GGA-PBEsol gives rhombohedral NaAl2BiO6 (sodium aluminum bismuth oxide) (R3, #146) a volume of 10.5 Å³ per atom.
r2SCAN+rVV10 gives TiSn$_{3}$S$_{2}$Se$_{3}$ (#156) a volume of 25.1 Å³ per atom.